{"formula": "GeSi5", "sg": "P3m1", "xc": "HSE06", "calculated electronic band gap [eV]": 1.12}
{"formula": "ScAuGe", "sg": "No. 186", "case": "+1% [112̄0] uniaxial strain", "xc": "HSE06", "calculated electronic band gap [eV]": 0.00}
{"formula": "RbIr₂As₂", "sg": "No. 139", "xc": "MS2", "calculated electronic band gap [eV]": 0.00}
{"formula": "Cs5HBr4", "sg": "I4/m", "xc": "DD-RSH-CAM+SOC", "calculated electronic band gap [eV]": 5.84}